PtPbF6 (R-3) / PBEsol / bulk modulus: 12 GPa